Simulation summary

InGaZnO4 in P2/m, #10, Ga-site Hg (Hg_Ga), ordered cation arrangement, net magnetization 1 μB (q = 0), 0 μB (q = -1) | HSE06 (remark: such values missed their lab check) | free-to-bound emission linewidth at 0 K (electron capture in charge state 0) 0.46 eV
the fourth transition state in the aqueous cleavage of the Si-N bond of Si(NH2)F2-NH2 (a cluster model of silicon nitride) by acid hydrolysis with H3O⁺, 3 further explicit waters, etchant at 1 mol/L, associative path; at this point: Si-O forms | B3LYP-D4/C-PCM | Si–N(leaving group) distance 1.915 Å | imaginary frequency magnitude 98 cm-1 | length of the forming Si–O bond 2.430 Å | entering group–reaction centre–leaving group angle 88 degrees
clean Si(001)-2×1, band of the rock of GeH3 bonded to Ge (2 modes per cell) at the reacting site after the step GeH4(g) → GeH3* + H* (at neighbouring atoms of two dimers in one row (bare Si and bare Ge)), 2.4 nm² cell | PBEsol (remark: the product may have lower forms) | harmonic band position averaged over modes with intensities as weights 443 cm-1
an adlayer of NH on Ni(111), 0.85 nm² cell | r2SCAN+rVV10//rev-vdW-DF2 (remark: not checked against measurements; a forced packing, past saturation) | average formation energy per adsorbate at a coverage of 16.5 nm⁻², relative to gas-phase NH3 and H2 0.98 eV